DFT results

| compound | symmetry | system | functional | remark | result |
|---|---|---|---|---|---|
| alpha-quartz silicon(IV) oxide | - | oxygen–oxygen complex (O_i–O_i), ground-state structure at each charge state q | HSEsol | the supercell may bias an open shell's anisotropy; depends on the cell's size; not checked against measurements | lowest principal value of the elastic dipole (positive if it expands the crystal) (charge 0) 2.6 eV; middle principal value of the elastic dipole (positive if it expands the crystal) (charge 0) 8.8 eV; highest principal value of the elastic dipole (positive if it expands the crystal) (charge 0) 14.2 eV |
| pristine Ru(0001) | - | band of the Ru-N stretch of NH2 bonded to N and Ru (mixed with the skeletal bend at NH bonded to N and two Ru; one mode per cell) at the reacting site after the step N2H4 → NHNH2* + H* (N2H4 dissociates at a bond to H), supercell cross-section 1.0 nm² | PBEsol | the product may have lower forms | mean length of the stretching bonds 2.146 Å |
| zinc-blende InP | F-43m | Li on In's site, charge -2, no free-carrier scattering, 1e20 defects/cm³ | HSE06 (partly with r2SCAN force constants) + T-matrix and Boltzmann transport | the same calculation in r2SCAN missed its lab check on dopants that give free carriers; the change in the bonds probably reaches beyond the atoms calculated | lattice thermal conductivity at 300 K (with only the defect's mass change) 36.2 W/(m K) |
| freestanding HfO2 membrane with (100) faces and 8 cation layers, derived from the tetragonal P42/nmc polymorph | - | (a, b, c) = (3.6, 3.6, 5.2) Å for indexing, 2:1 F-for-O exchange on both faces, 1 O replaced per face per 37 Å² cell | r2SCAN+rVV10 | not checked against measurements; it may have no barrier to the lower form; only metastable | mean bond length in cation layer 7 (counted from the face with the higher vacuum level) 2.159 Å; mean bond length in cation layer 8 (counted from the face with the higher vacuum level) 2.066 Å |
| Si(100)-(2×1), with one H on each dimer atom | - | etch step (*Si)SiF3 + HCl(g) → *SiH + SiClF3(g) (HCl breaking the last Si-Si back bond; once the site has reacted with 2 HF), 1.18 nm² cell | ωB97M-V//r2SCAN+rVV10 | not checked against measurements | adsorption energy before reaction (negative if bound) -0.19 eV; reaction energy (from the separated reactants to the separated products, at the best site found) -0.92 eV |
| OH adsorbed on bare amorphous InGaZnO4 | - | coverage 0.86 per nm², intact | HSE06-D3//r2SCAN+rVV10 | not checked against measurements; the gap nearly closes, so it's sensitive to the cell and method; one small patch, and a learned potential made the glass | adsorption energy (negative if bound) -1.34 eV |
| θ-Al2O3 | C2/m | interstitial H next to interstitial H, in its lowest form at each charge | HSE06 | not checked against measurements | relaxation volume (charge 0) 6.1 Å³; slope of the formation energy with tensile biaxial strain in the (001) plane (charge 0) -122 meV/%; slope of the formation energy with tensile strain under uniaxial stress along [100] (charge 0) -67 meV/% |
| zircon-type hafnium(IV) silicate | - | phosphorus–vacancy complex (P_Si–v_O), ground-state structure at each charge state q | HSE06 | not checked against measurements | transition level above the valence band top at a hydrostatic volume change of -1.5% (-1/-3) 5.961 eV; transition level above the valence band top at a hydrostatic volume change of +1.5% (-1/-3) 5.799 eV; transition level above the valence band top at -2% biaxial strain in the (001) plane (-1/-3) 6.037 eV; transition level above the valence band top at -1% strain under uniaxial stress along [100] in the most favourable orientation (-1/-3) 5.912 eV; transition level above the valence band top at +1% strain under uniaxial stress along [100] in the most favourable orientation (-1/-3) 5.822 eV |
| β-Si3N4 (0001) surface with NH2 and NH densities of 6.0 and 6.0 nm⁻², respectively | - | reaction N-H* + MgCp2 → N-Mg(C5H5)* + CpH (first ligand exchange), periodic surface cell, 1.50 nm² | rev-vdW-DF2//r2SCAN+rVV10 | not checked against measurements | adsorption energy before reaction (negative if bound) -0.61 eV; reaction energy (from the separated reactants to the separated products) 0.12 eV; reaction energy (from the separated reactants to the separated products, at the best site found) -0.27 eV; reaction energy (from the separated reactants to the adsorbed products, before desorption) 0.41 eV |
| formation of SiI2OC(CH3)(CHC(CH3)(O))* and I* from SiI3OC(CH3)(CHC(CH3)(O))* on the IrSi(011) surface terminated by Si atoms (axes chosen so that b < a < c) | - | - | RPBE//rev-vdW-DF2 | not checked against measurements; a lower, chelated state may have been missed | reaction energy (each species adsorbed separately) -1.59 eV |
| gas-phase conversion of SiH(CH3)3 to CH3SiH(CH3)SiH3 via silylation by SiH4 with release of CH4 | - | - | PBE0-D3(BJ)//ωB97X-D3(BJ) | not checked against measurements | activation enthalpy at 298 K (from separated reactants, singlet path) 288.5 kJ/mol |
| F2 adsorbed on 4H-SiC(0001), with one H on each top Si atom | - | coverage 1.02 per nm², intact | ωB97M-V//r2SCAN+rVV10 | not checked against measurements; at best metastable, as a reacted form is lower in r2SCAN+rVV10 | adsorption energy (negative if bound) -0.08 eV |
| aqueous-phase Si(AsH2)(SiH3)(OH)-H | - | before reaction begins at the bond denoted by the dash | ωB97M-V/SMD//B3LYP-D4 | - | Si-H Wiberg bond order (bond to the leaving group) 0.89; intrinsic atomic orbital charge on the central Si 0.81 e; intrinsic atomic orbital charge on the leaving H -0.17 e; HOMO energy -8.838 eV; LUMO energy (may be a diffuse state) 0.883 eV |
| amorphous SiO2 with one added Y atom | - | E_F at midgap | PBEsol on r2SCAN geometries | not checked against measurements; a learned potential made the glass | most stable charge state 1 e |
| atomic H adsorbed on bare θ-TaN(0001), ending in Ta | - | θ = 1.12 nm⁻² | r2SCAN+rVV10 | the surface is metastable, as it has a lower form | net Bader charge on the adsorbate -0.67 e; work function change on adsorption -0.02 eV; magnitude of the adsorbate's Hirshfeld spin moment 0.00 μB |
| gas-phase reaction Al(N(CH3)2)2(EtCp) → Al(N(CH3)2)(EtCp) + N(CH3)2 | - | - | r2SCAN-D4//PBE0-D3(BJ) | not checked against measurements | reaction enthalpy at 298 K 323.7 kJ/mol |
| gaseous RhOCl2⁻ | - | anion of: dichlorooxorhodium | ωB97M-V//ωB97X-D3(BJ) | - | ground-state spin multiplicity 3 |
| aluminium nitride | P63mc | ordered alloy with indium at a site fraction x = 1/8 on the aluminum sublattice, wurtzite, charge-neutral Al7InN8 supercell, space group P3m1, (10-10)[-12-10] shear, other stress components relaxed | HSE06 on r2SCAN geometries | on a coarse k-mesh that may miss the band edges | band gap (from the highest filled to the lowest empty level, so zero if the guest adds carriers, at r2SCAN's highest stress) 3.74 eV |
| SiH/Co(0001) | - | cell cross-section 0.85 nm^2 | rev-vdW-DF2 | lies above a mixture of thinner and denser layers in rev-vdW-DF2 | work function (16.5 per nm²) 4.28 eV; mean Bader charge per adsorbate (16.5 per nm²) 0.18 e |
| homogeneous gas reaction in which TaI5 and AlH(CH3)2 swap ligands to yield TaHI4 and Al(CH3)2I | - | - | ωB97X-D3(BJ) | - | Ta-H distance (new bond in the first product) 1.72 Å; Ta-H Mayer bond order (new bond in the first product) 0.93; Hirshfeld charge on the Ta in the first product 0.34 e; Al-I distance (new bond in the second product) 2.47 Å; Al-I Mayer bond order (new bond in the second product) 1.13; Hirshfeld charge on the Al in the second product 0.53 e |
| Cu(110) slab with a single Si-for-Cu substitution at 2.5 Å depth | - | - | rev-vdW-DF2 | this method missed its lab check on pure metals | substitution energy (Si taken from solid Si, Cu returned to solid Cu) -0.19 eV; segregation energy (from the like site 3.7 Å deep, negative if this site is favored) 0.01 eV |
| cubic BAs | F-43m | Co on B's site, net spin 2 μB at charge 0 and 3 μB at charge -1 | HSE06 | - | mass-weighted displacement ΔQ between the charge states (0/-1) 1.16 amu^½ Å; largest displacement of an atom between the charge states (0/-1) 0.05 Å |
| fluorinated anatase TiO2(101), with 10.3 F per nm² | - | ligand transfer F* + SiCl2(CH3)2 → Cl* + SiFCl(CH3)2, which hands Cl to a top Ti atom (originally bonded to 4 O and 2 F), 1.16 nm^2 surface supercell | HSE06-D3(BJ)//r2SCAN+rVV10 | not checked against measurements | adsorption energy before reaction (negative if bound) -0.48 eV; reaction energy (from the separated reactants to the separated products) -0.28 eV; reaction energy (from the separated reactants to the adsorbed products, before desorption) 0.11 eV |
| Pd2Si | P-62m | free-standing 0.65 nm thick (11-20) film, 10 atomic layers, unlike faces with the top one Pd-terminated and cut 0.44 Å above the next Pd layer, 300 K, current along [1-100] | r²SCAN | not checked against measurements | ballistic conductance per width 3.61 G₀/nm; ballistic conductance per cross-sectional area 0.431 ×10¹⁵ S/m²; ratio to the bulk's ballistic conductance per area 1.23; ratio to the bulk's conductivity (at the same constant relaxation time) 0.785 |
| the gas-phase dissociative ionization e⁻ + SiH2(NMe2)2 → SiH2(NMe2)⁺ + NMe2 + 2 e⁻ | - | - | ωB97M-V//ωB97X-D3(BJ) | not checked against measurements | thermochemical threshold energy at 0 K 10.18 eV |
| single Ti atom on freestanding monolayer 1H-MoSe2 with one Mo and its six coordinating Se atoms removed | - | at the top of the penetration barrier | r2SCAN+rVV10 | - | deformation energy of the sheet 1.09 eV |
| aqueous cleavage of the Hf-O bond of Hf(OH)3-OZr(OH)3 (a cluster model of doped or mixed HfO2) by water | - | hydrolysis in pure water, 3 additional explicit water molecules | ωB97M-V/SMD//B3LYP-D4 | this method missed its lab check; the change with temperature is unreliable; the metal has fewer neighbors than in many solids, so may react far more easily than its film; the metal may hold too few waters; ωB97M-V's barriers on metals are below measured ones; forms with a further bridge, which can be much lower, were left out | Gibbs energy barrier at 80 °C (largest rise from the reactants or any minimum reached first) 61.0 kJ/mol; log10 of the Eyring rate per bond in s⁻¹ (80 °C, in pure water) 3.8; Gibbs energy barrier at 160 °C (largest rise from the reactants or any minimum reached first) 63.0 kJ/mol; log10 of the Eyring rate per bond in s⁻¹ (160 °C, in pure water) 5.4 |
| hydroxylated (-111) face of monoclinic-phase ZrO2 bearing 4.5 bridging OH groups per square nanometer | - | surface O atom (bonded to Zr, and to Zr of the adsorbate; accepting an H bond from O; 0.4 Å above the adsorbate-free surface's top heavy atom) beside the adsorbed product of the step O-Zr(NMe2)3* + O3 → O-Zr(NMe2)2(NMeCH2-OOOH)* (earlier: Zr(NMe2)4 binds at O-H and loses NMe2 as HNMe2), θ = 0.75 nm⁻² | PBEsol ΔSCF on r2SCAN+rVV10 geometries | its lab check passed, but had no case like this; the product may have lower forms | core-level O 1s binding energy (from the vacuum level of the adsorbate-free surface, calibrated to one measured line) 534.60 eV; core-level O 1s binding-energy shift (relative to the substrate's own line) -0.23 eV |
| free-standing h-BN monolayer with one hexagonal ring removed and its 6 rim atoms each terminated with one H, plus one Cd adatom | - | - | HSE06+rVV10 on r2SCAN+rVV10 geometries | not checked against measurements | barrier to pass through the sheet from where it lands 2.07 eV |
| splitting of surface-bound SiH2OC(CH3)(CHC(CH3)(O)) into surface-bound acac and SiH2 fragments on the CoSi2(111) slab terminated by silicon | - | acac: acetylacetonate | harmonic transition-state theory on optB88-vdW//rev-vdW-DF2 | the same calculation in rev-vdW-DF2 missed its lab check on barriers | log10 of the forward rate constant in s⁻¹ (200 °C) 5.6; log10 of the forward rate constant in s⁻¹ (300 °C) 7.0; log10 of the forward rate constant in s⁻¹ (400 °C) 8.0; log10 of the backward rate constant in s⁻¹ (300 °C, per site at unit coverages) 6.1 |
| rutile TiO2 supercell (16 formula units) containing 1 oxygen vacancy and 2 Al substituting for Ti | - | film orientation: (001), biaxial strain: +1%, space group: Cm, configuration: lowest in energy found, axes: ideal rutile cell with a ≤ b | PBEsol on r2SCAN+rVV10 geometries | not checked against measurements; the rutile cell can't hold a distortion that may lower it | mean Born effective charge of O along a -2.69 e; mean Born effective charge of O along b -2.69 e; mean Born effective charge of O along c -3.44 e |
| pristine W(110) | - | one impact of a neutral 25 eV Ar atom, normal incidence, aimed 0.1 Å from the topmost W atom, impact parameters 0.10 Å to top-layer W and 1.48 Å to W lying 2.1 Å below the top, slab temperature 0 K, at maximum force on the projectile | PBEsol on r2SCAN geometries | not checked against measurements; one trajectory, not a mean | potential energy (relative to the slab at rest and the projectile far away) 20.51 eV |